DFT results

formula	symmetry	method	result
NaSr$_2$AcTe$_4$	P2/m, No. 10	hybrid DFT (HSE06)	average distance between Te and its 6 nearest neighbours 3.338 Å
PbCdSn$_2$Te$_3$Se	Pmmm, No. 47	DFT (r2SCAN)	average distance between Te and its 6 nearest neighbours 3.157 Å
Zr$_4$Te$_3$S	Pm, No. 6	DFT (r2SCAN)	average distance between Te and its 6 nearest neighbours 2.950 Å; average distance between S and its 6 nearest neighbours 2.800 Å
Ba$_2$SrPbTe$_3$S	Pm, No. 6	DFT (r2SCAN)	average distance between Te and its 6 nearest neighbours 3.396 Å; average distance between S and its 6 nearest neighbours 3.276 Å
Ba$_2$SrPbTe$_4$	P2/m, No. 10	DFT (r2SCAN)	average distance between Te and its 6 nearest neighbours 3.425 Å
Rb2LaBiTeS3	Pm	DFT (r2SCAN)	average distance between Te and its 6 nearest neighbours 3.335 Å; average distance between S and its 6 nearest neighbours 3.183 Å
Ba$_2$La$_2$TeS$_3$	Cm, No. 8	DFT (r2SCAN)	average distance between Te and its 6 nearest neighbours 3.283 Å; average distance between S and its 6 nearest neighbours 3.103 Å